Simulation summary

Within DFT (LDA), monoclinic Pt2ZnSi [P21/m, monoclinic] is found to have a density of electronic states g(E) within roughly 0.4 eV on either side of the Fermi level of 0.311 states/eV per atom.

Within rev-vdW-DF2, tetragonal RhPt2 [I4/mmm, tetragonal] is found to have a density of electronic states g(E) within roughly 0.4 eV on either side of the Fermi level of 1.619 states/eV per atom.

Within r²SCAN+SOC, the Re(Mo) defect in trigonal VMoC [P3m1, trigonal] (with 16.7% rhenium) is found to have a density of electronic states g(E) within roughly 0.4 eV on either side of the Fermi level of 0.476 states/eV per atom.

The B(O) defect (next to 1 Al and 2 W) in orthorhombic WAlO4 [Cmmm, orthorhombic] (with 25% boron) was studied in DFT (r2SCAN), where its density of electronic states g(E) within roughly 0.4 eV on either side of the Fermi level equals 0.288 states/eV per atom.

Within SOGGA, orthorhombic Fe6B2Si [Immm, orthorhombic] is found to have a density of electronic states g(E) within roughly 0.4 eV on either side of the Fermi level of 0.910 states/eV per atom, a spin polarization ratio near the Fermi energy of -32.26 % and a maximum local spin moment of 2.032 μ_B.

Within hybrid DFT (HSE06), a neutral Sc vacancy in Mg7Sc [Fm-3m] (64-atom cell) is found to have a density of electronic states g(E) within roughly 0.4 eV on either side of the Fermi level of 0.567 states/eV per atom.

A neutral Nb-on-Ta antisite in TaNb4Si3 [C2/c] (32-atom cell) was studied in SOGGA, where its density of electronic states g(E) within roughly 0.4 eV on either side of the Fermi level equals 0.562 states/eV per atom.

The Mo(Ti) defect in C49-titanium disilicide (with 25% molybdenum) was studied in DFT-PBEsol, where its density of electronic states g(E) within roughly 0.4 eV on either side of the Fermi level equals 0.413 states/eV per atom.

The Si(Sn)^0 defect (next to 1 C) in triclinic Sn2Si4C3Ge3 [P1, triclinic] (supercell size: 24 atoms) was studied in MS0, where its density of electronic states g(E) within roughly 0.4 eV on either side of the Fermi level equals 0.128 states/eV per atom.

Within HSEsol, the Au(Ag) defect in trigonal NiAgCu2In2 [P3m1, trigonal] (on 1 of 6 sublattice sites) is found to have a density of electronic states g(E) within roughly 0.4 eV on either side of the Fermi level of 0.248 states/eV per atom.

Within DFT (LDA), the Ag(Ni) defect (8-fold site) in monoclinic Ni3Sb2As2 [P21/c, monoclinic] (on 1 of 12 sublattice sites) is found to have a density of electronic states g(E) within roughly 0.4 eV on either side of the Fermi level of 0.533 states/eV per atom.

orthorhombic chrome carbide (Cr3C2) [Cmcm, orthorhombic] was studied in hybrid DFT (HSE06), where its density of electronic states g(E) within roughly 0.4 eV on either side of the Fermi level equals 0.489 states/eV per atom.

The H(i)^0 defect in tetragonal CaNi4Sb2 [P42/mnm, tetragonal] (supercell size: 28 atoms) was studied in DFT (r2SCAN), where its density of electronic states g(E) within roughly 0.4 eV on either side of the Fermi level equals 0.780 states/eV per atom.

TbZn3 [Pnma] was studied in DFT-PBEsol, where its density of electronic states g(E) within roughly 0.4 eV on either side of the Fermi level equals 1.947 states/eV per atom, its spin polarization ratio near the Fermi energy equals -76.30 % and its maximum local spin moment equals 5.937 μ_B.

Within vdW-DF3-opt1, Ti2AlC MAX phase is found to have a density of electronic states g(E) within roughly 0.4 eV on either side of the Fermi level of 0.406 states/eV per atom.

Within HSE03, a neutral Ge-on-Sn antisite (site 2 of 4) in Sn2Ge5 [P1] (28-atom cell) is found to have a density of electronic states g(E) within roughly 0.4 eV on either side of the Fermi level of 0.035 states/eV per atom.

The Va(Ti)^0 defect in O3-lithium titanium disulfide (supercell size: 52 atoms) was studied in DFT-PBEsol, where its density of electronic states g(E) within roughly 0.4 eV on either side of the Fermi level equals 0.415 states/eV per atom.

Within DFT (r2SCAN), a neutral O interstitial in Ni5O8 [R-3m] (26-atom cell) is found to have a density of electronic states g(E) within roughly 0.4 eV on either side of the Fermi level of 0.203 states/eV per atom, a spin polarization ratio near the Fermi energy of 67.08 %, a net magnetic moment of the simulation cell (spin only) of 8 μ_B and a maximum local spin moment of 1.674 μ_B.

monoclinic Ag2Zn3Al2 [C2/m, monoclinic] was studied in DFT (r2SCAN), where its density of electronic states g(E) within roughly 0.4 eV on either side of the Fermi level equals 0.294 states/eV per atom.

orthorhombic Zr4SiC2 [Cmcm, orthorhombic] was studied in TM, where its density of electronic states g(E) within roughly 0.4 eV on either side of the Fermi level equals 0.491 states/eV per atom.

The Nb(Sn) defect in α-tin [Fd-3m, cubic] (with 12.5% niobium) was studied in optB88-vdW, where its density of electronic states g(E) within roughly 0.4 eV on either side of the Fermi level equals 0.607 states/eV per atom.

Within r²SCAN+D3(BJ)-ATM, the Va(N)^0 defect (5-fold site) in cubic ScZr6N8 [Fm-3m, cubic] (supercell size: 30 atoms) is found to have a density of electronic states g(E) within roughly 0.4 eV on either side of the Fermi level of 0.188 states/eV per atom.

Within DFT-PBEsol, Fe substituting for Pt in Hf2PtGe2 [C2/m] (25% Fe) is found to have a density of electronic states g(E) within roughly 0.4 eV on either side of the Fermi level of 0.477 states/eV per atom.

The Cu(Au) defect in tetragonal Pd2AuZn [P4/mmm, tetragonal] (on 1 of 8 sublattice sites) was studied in DFT-PBEsol, where its density of electronic states g(E) within roughly 0.4 eV on either side of the Fermi level equals 0.285 states/eV per atom.